## LaLuO3 (P21/m)
MACE-MPA-0 (machine-learned potential) results
formation energy: -3.7 eV/atom

## O6 Sn1 Sr2 Zr1 (#87)
MACE-MPA-0 (machine-learned potential) results
formation energy: -2.9 eV/atom

## Co3 Ge2 S2 (#166)
r²SCAN results
remark: doubtful: it includes the strain energy of another functional's geometry
formation energy: -0.2 eV/atom

## RhPtO4 (Cmmm)
MACE-MPA-0 (machine-learned potential) results
formation energy: -0.8 eV/atom

## Ga1 In1 Se2 (#160)
PBE+D3 results
remark: doubtful: it includes the strain energy of another functional's geometry
formation energy: -0.5 eV/atom

## Al2 Cd1 O2 S2 (#74)
r²SCAN results
formation energy: -1.7 eV/atom

## PbSi3GeC5 (R3m)
r²SCAN+rVV10 results
remark: doubtful: it includes the strain energy of another functional's geometry
formation energy: 0.3 eV/atom

## 1T-hafnium diselenide, freestanding sheet, thickness 1 layer
PBE+D3(BJ) results
formation energy: -1.2 eV/atom